Simulation summary

Calculations on BaMgPH in P6₃mc, hexagonal ((0001)-plane biaxial strain: -2%) with DD-RSH-CAM yield a theoretical smallest direct gap of 2.649 eV.